Q: What does r²SCAN+rVV10 give for the TaP(101)/Pb2ZrTiO6(100) [perovskite (110)] interface (remark: this method failed a lab check: work of separation)?
A: The ideal work of separation is 2.20 J/m^2.

Task: estimate the r²SCAN+rVV10 result for the Pt(111)/PdTe(10-10) interface, lattice match 3.
Answer: ideal work of separation 2.09 J/m^2, shortest distance across the interface 2.48 angstrom and ΔΦ (Pt relative to PdTe) 0.901 eV

Q: What does r²SCAN+rVV10 give for the Ti3AlC(100)/Ti3AlN(100) interface?
A: The ideal work of separation is 4.69 J/m^2, the shortest distance across the interface is 2.09 angstrom and the ΔΦ (Ti3AlC relative to Ti3AlN) is 0.595 eV.

Q: What does r²SCAN+rVV10 give for Fm-3m Al(110) on Cm ScAl3N4(010) [wurtzite (11-20)], fit 2 (remark: this method failed a lab check: work of separation)?
A: The ideal work of separation is 1.72 J/m^2.